Computed values

Q: What does HSE06+D3(BJ) give for an O vacancy in the near-interface region of amorphous HfO₂ on a single WS₂ layer (6.1 Å from interface 1 in a-HfO₂, coordinated by 3 Hf) (remark: one site in one model)?
A: The net spin moment (charge state 0) is 0.00 μB and the shortest distance across the vacancy, Hf-Hf (charge state 0) is 3.60 Å.

Task: estimate the hybrid DFT (HSE06) result for vanadium on Mo's site in free-standing monolayer 2H-MoSe2 (remark: such sites, shapes and spins missed their lab check).
Answer: net spin moment (charge -1) 0.0 μB, distance from the V atom to its nearest neighbour, Se (charge -1) 2.46 Å and Bader charge of the V atom (charge -1) 1.32 e

Q: What does hybrid DFT (HSE06) give for freestanding 2H-WS₂ monolayer with one W vacancy (remark: the spin is unsure; such sites, shapes and spins missed their lab check)?
A: The net spin moment (charge -2) is 2 μB.

Task: estimate the hybrid DFT (HSE06) result for Ag_i point defect near the interface of a-HfO₂ on a-In₃GaZn₂O₈ (0.5 Å into the amorphous In3GaZn2O8 from interface 2, bonded to 4 O at charge +3, bonded to 3 O + 1 Zn at charge +1) (remark: one site in one model).
Answer: net spin moment (charge state +3) 0.00 μB, length of the Ag atom's shortest bond, to O (charge state +3) 1.945 Å and intrinsic atomic orbital (IAO) charge of the Ag atom (charge state +3) 1.30 e

Task: estimate the hybrid DFT (HSE06) result for S on Pt's site in free-standing monolayer 1T-PtS2 (remark: such sites, shapes and spins missed their lab check).
Answer: net spin moment (charge +2) 0.0 μB, net spin moment (charge +1) 1 μB, net spin moment (charge 0) 0.0 μB and net spin moment (charge -1) 1 μB

Q: What does hybrid DFT (HSE06) give for missing O atom with 2 H atoms added, near the boundary of amorphous Al₂O₃ on amorphous InGaZn₄O₇ (a-Al₂O₃ side of interface 1, d = 1.9 Å) (remark: one site in one model)?
A: The net spin moment (charge state 0) is 0.00 μB.

Q: What does hybrid DFT (HSE06) give for a C dangling bond (backed by three Si, a C adatom on the hollow site) near the interface of SiO2 on the polar faces of 4H-SiC (model 3) (in a-SiO₂ 0.4 Å from interface 1, the Si-face 4H-SiC(0001)/a-SiO₂ interface) (remark: one site in one model)?
A: The net spin moment (charge state +1) is 0.00 μB, the length of the C atom's shortest bond, to Si (charge state +1) is 1.999 Å and the intrinsic atomic orbital (IAO) charge of the C atom (charge state +1) is -0.42 e.

Task: estimate the hybrid DFT (HSE06) result for an O vacancy near the interface of amorphous SiO2 on amorphous InGaZnO4 (model 2) (3.2 Å into the amorphous InGaZnO4 from interface 1, at a site bonded to 2 Ga + 1 Zn) (remark: one site in one model).
Answer: net spin moment (charge state 0) 0.00 μB and shortest distance across the vacancy, Ga-Zn (charge state 0) 2.50 Å

Task: estimate the hybrid DFT (HSE06) result for Bi adsorbed on free-standing monolayer 1T-SnSe₂ (remark: a carrier spreads over the cell; such sites, shapes and spins missed their lab check).
Answer: net spin moment (charge 0) 1 μB, distance from the Bi atom to its nearest neighbour, Se (charge 0) 2.79 Å, height of the Bi atom above the sheet's outer atomic plane (charge 0) 0.77 Å and Bader charge of the Bi atom (charge 0) 0.84 e

Task: estimate the hybrid DFT (HSE06) result for vacant O site near the junction of SiO₂ with the (001) surface of Si (0.2 Å deep on the Si side of interface 2, 2 Si bonds at the site) (remark: one site in one model).
Answer: net spin moment (charge state 0) 0.00 μB and shortest distance across the vacancy, Si-Si (charge state 0) 2.58 Å

Q: What does hybrid DFT (HSE06) give for a threefold-coordinated As with a dangling bond, bonded to one As, one Ga and one In, near the interface of Al₂O₃ on the As-terminated In₀.₅Ga₀.₅As(001) surface (1.3 Å from interface 2 on the In₀.₅Ga₀.₅As side, bottom As-terminated In₀.₅Ga₀.₅As(001) surface in contact with Al₂O₃) (remark: one site in one model)?
A: The net spin moment (charge state 0) is 1 μB, the length of the As atom's shortest bond, to As (charge state 0) is 2.452 Å, the intrinsic atomic orbital (IAO) charge of the As atom (charge state 0) is 0.04 e and the largest Hirshfeld spin of one atom, on As (charge state 0) is 0.58 μB.

Q: What does hybrid DFT (HSE06) give for the N_Si–H complex near the Si(001)/Al₂O₃ interface (3.5 Å beneath the top (001) surface of Si in contact with Al₂O₃, interface 1) (remark: one site in one model; the passivant doesn't stay bonded at the defect)?
A: The net spin moment (charge state 0) is 0.00 μB.